Simulation summary

At the r2SCAN+rVV10 level, the reaction B(C2H5)3(g) + NH2* → NH(B(C2H5)2)* + C2H6(g) (exchange with a surface group; the two bonds swap partners) at a surface Al atom on otherwise H-covered AlN(0001) (H on three top atoms in four, a neighbouring Al bears H, 1.00 nm² cell) (remark: the surface rearranged as it relaxed; charges from the smooth valence density) shows a Bader charge Q_B (reacting N, TS) of -1.83 e, a Bader charge Q_B (reacting H, TS) of 0.31 e, a Bader charge Q_B (reacting B, TS) of 1.99 e and a Bader charge Q_B (reacting C, TS) of -0.36 e.
At the r2SCAN+rVV10 level, the reaction Ga(CH3)3(g) + NH2* → NH(Ga(CH3)2)* + CH4(g) (exchange with a surface group; the two bonds swap partners) at a surface In atom on otherwise H-terminated InN(0001) (3/4 ML H, with an H-terminated In neighbour, 1.30 nm² supercell) (remark: other bonds change too; the surface rearranged as it relaxed) shows a QTAIM (Bader) charge of the reacting N atom at the transition state of -1.40 e, a QTAIM (Bader) charge of the reacting H atom at the transition state of 0.37 e, a QTAIM (Bader) charge of the reacting Ga atom at the transition state of 1.45 e and a QTAIM (Bader) charge of the reacting C atom at the transition state of -0.44 e.